Simulation summary

When the (010) surface of RbCo$_3$O$_6$ (rubidium cobalt oxide) (C2/m) (film thickness 8.4 Å) is calculated with HSE, the ionization potential is 7.18 eV. When the (010) surface of BaCa2Au2 (Cmc21) (14.6 Å film) is calculated with GGA-PBEsol, the work function is 2.69 eV. We ran HSE on SrMg$_6$AlIn intermetallic (P4mm) and found that its density of states within about 0.4 eV of the Fermi level is 0.323 states/eV per atom and its energy of mixing from SrMg6Al2 and SrMg6In2 in the P4/mmm structure is -0.448 meV/atom. When Cu$_2$AgAuGa$_4$O$_8$ (C2/m) is calculated with MACE-MPA-0 (machine-learned potential), the energy of formation is -1.38 eV per atom. When an oxygen-for-fluorine substitution in elpasolite Rb$_2$NaTiF$_6$ (1-in-24 replacement) is calculated with GGA-PBEsol, the substitution energy is -0.10 eV. We ran vdW-DF2 on a lead-for-phosphorus substitution in BaAu$_2$P$_4$ (barium gold phosphide) (Fddd) (1-in-16 replacement) (remark: doubtful: it includes the strain energy of another functional's geometry) and found that its substitution energy is 1.14 eV. When Ca$_3$NiCu intermetallic (P2$_1$/m) is calculated with GGA-PBEsol, the energy of formation is -0.04 eV per atom. We ran r2SCAN+D4 on a neutral Li interstitial in CsRbHgF6 (P3m1) (27-atom cell, from the pure elements) and found that its defect formation energy is -5.50 eV. We ran vdW-DF3-opt1 on a neutral gold vacancy (site 4 of 4) in Au$_8$Cu$_3$ intermetallic (C2/m) (33-site supercell, μ_Cu at the Cu-rich limit) (remark: doubtful: it includes the strain energy of another functional's geometry) and found that its defect formation energy is 0.86 eV. We ran HSE on a silver-for-copper substitution in RhPtCuAl intermetallic (F$\bar{4}$3m) (1-in-8 replacement) and found that its density of states within about 0.4 eV of the Fermi level is 0.251 states/eV per atom. When the (101) surface of Ru$_2$ZnAl$_3$ intermetallic (P4/mmm) (film thickness 11.7 Å) is calculated with HISS+SOC, the density of states within about 0.2 eV of the Fermi level is 0.171 states/eV per atom. When an iron-for-rhodium substitution in RhPt$_3$ intermetallic (I4/mmm) (1-in-8 replacement) is calculated with GGA-PBEsol, the density of states within about 0.4 eV of the Fermi level is 1.480 states/eV per atom, the spin polarisation near the Fermi level is 2.21 %, the net spin moment of the cell is 5.21 μB and the largest spin moment on one atom is 3.205 μB. We ran DFT-LDA on Ba2YSnO6 (No. 225) and found that its density of states within about 0.4 eV of the Fermi level is 0.738 states/eV per atom. We ran r²SCAN on Ca$_4$Mg$_4$Si$_3$Ge (I4mm) (remark: doubtful: the gap is so narrow that the bands may be inverted) and found that its hole mass (harmonic mean over directions) is 0.206 m_e. When the (010) surface of Sc$_4$CoSb (scandium cobalt antimonide) (C2/c) (film thickness 12.2 Å) is calculated with PET-OMat-S+D3(BJ) (machine-learned potential), the surface energy is 1.02 J/m². When N substituting for S in Y6CuSe3S2 (C2/m) (1 in 8) is calculated with SG4, the density of states within about 0.4 eV of the Fermi level is 0.434 states/eV per atom. We ran HISS on Sc$_2$Se$_3$ (scandium selenide) (Fddd) and found that its calculated band gap is 1.87 eV. In the lab, it shows a band gap of 2.13 eV. When Mg$_4$MnNi$_7$ intermetallic (P2/m) (distant dopant pair) is calculated with HSE (remark: doubtful: it includes the strain energy of another functional's geometry), the interaction energy of the pair (negative for attraction) is 2.093 eV. We ran MS-PBEl on Ge3Si11C2 (P1) and found that its density of states within about 0.4 eV of the Fermi level is 0.078 states/eV per atom. We ran HISS on TiTa$_2$W$_2$Mo$_4$ intermetallic (C2/m) and found that its density of states within about 0.2 eV of the Fermi level is 0.493 states/eV per atom. We ran HSE on Pd5PtB4 (C2) and found that its energy of formation is -0.28 eV per atom. We ran GGA-PBEsol on a titanium-for-yttrium substitution in LaY$_2$Ni$_4$Zn$_2$ intermetallic (C2/m) (1-in-8 replacement) and found that its density of states within about 0.4 eV of the Fermi level is 0.731 states/eV per atom. We ran GGA-PBEsol on a tungsten-for-molybdenum substitution in TaVMoRu intermetallic (P4mm) (1-in-8 replacement) and found that its density of states within about 0.4 eV of the Fermi level is 0.617 states/eV per atom. We ran HSE on a (100)-cut slab of Rb$_2$NiSb$_2$ (rubidium nickel antimonide) (film thickness ~7 Å, plane indexed on the ordered lattice, Bi replacing the outermost Sb atoms) and found that its electron affinity is 1.94 eV. When an iridium-for-niobium substitution in CrB-type NbB (1-in-14 replacement) is calculated with HSE, the density of states within about 0.4 eV of the Fermi level is 0.266 states/eV per atom. When epsilon-Ni$_3$N is calculated with SOGGA, the density of states within about 0.4 eV of the Fermi level is 0.698 states/eV per atom. We ran r²SCAN on a neutral bromine vacancy (site 3 of 3) in Li$_3$Tl$_2$Br$_5$ (lithium thallium bromide) (C2/m) (supercell of 30 atoms) and found that its net spin moment of the cell is 1 μB and its largest spin moment on one atom is 0.164 μB. When the (001) surface of VCoAs (vanadium cobalt arsenide) (Pnma) (film thickness 10.3 Å) is calculated with PET-OMat-S (machine-learned potential), the surface energy is 1.88 J/m². When a neutral N vacancy (next to 6 Zr) in HfZr3N4 (P-6m2) (32-atom cell) is calculated with OFR2, the density of states within about 0.4 eV of the Fermi level is 0.314 states/eV per atom. We ran r2SCAN+D3(BJ) on a magnesium-for-niobium substitution in 2H-NbSe$_2$ (P6$_3$/mmc) (1-in-8 replacement) and found that its lattice constant a is 3.478 Å, its lattice constant c is 12.90 Å, its mean distance from the doped site to its 6 nearest neighbours is 2.687 Å and its change in volume per atom is 1.250 %. We ran GGA-PBEsol on a neutral Tl vacancy in TlZnCl3 (C2/m) (30-atom cell) and found that its net spin moment of the cell is 1 μB and its largest spin moment on one atom is 0.259 μB. When Pt$_3$NiCuAl$_3$ intermetallic (R3) is calculated with SG4, the density of states within about 0.4 eV of the Fermi level is 0.431 states/eV per atom.